Within DFT (PBEsol), the (221) facet of A15 Mo3Ge is found to have a surface energy of 2.93 J/m2.
Within r2SCAN+rVV10, the (012) surface of KMg2BiSe [P21/c] is found to have a surface energy of 0.51 J/m2.
The (0001) facet of CaZnSnP2 [P63mc, hexagonal] was studied in r2SCAN+rVV10, where its surface energy equals 0.48 J/m2.
Within r2SCAN+rVV10, the (10-14) facet of Sr2AuTe [R-3m, rhombohedral] is found to have a surface energy of 0.48 J/m2.
Within r2SCAN meta-GGA, the (112) facet of Mg2AlSbN4 [I-4, tetragonal] (remark: may be polar) is found to have a surface energy of 2.39 J/m2.
The (010) facet of Ag2Zn2ThSiO4(AsO4)2 [C2/c, monoclinic] was studied in r2SCAN meta-GGA (remark: may be polar), where its surface energy equals 0.74 J/m2.
The (100) facet of CsLuGeO4 [Pna21, orthorhombic] was studied in r2SCAN meta-GGA, where its surface energy equals 0.34 J/m2.
The (11-1) facet of RbVCl6 [C2/c, monoclinic] was studied in r2SCAN+rVV10, where its surface energy equals 0.18 J/m2.
Within r2SCAN+rVV10, the (001) facet of TcI3 [Pmmn, orthorhombic] is found to have a surface energy of 0.16 J/m2.
The (021) facet of Ca2(O2)F2 [P-1, triclinic] was studied in r2SCAN+rVV10, where its surface energy equals 0.66 J/m2.
The (110) facet of NiB4O7 [Cmcm, orthorhombic] was studied in r2SCAN+U, where its surface energy equals 0.65 J/m2.
The (012) facet of P2O5 [Pnma, orthorhombic] was studied in r2SCAN meta-GGA, where its surface energy equals 0.54 J/m2.
The (112) facet of Cr3BeSiB4 [Imm2, orthorhombic] was studied in r2SCAN meta-GGA, where its surface energy equals 2.08 J/m2.
The (010) facet of PbSn3O8 [Immm, orthorhombic] was studied in r2SCAN+rVV10, where its surface energy equals 1.41 J/m2.
Within r2SCAN meta-GGA, the (10-11) surface of BaRu2O6 [P-31m] is found to have a surface energy of 0.75 J/m2.
The (114) facet of KNbN2 [I-42d, tetragonal] was studied in r2SCAN meta-GGA, where its surface energy equals 1.44 J/m2.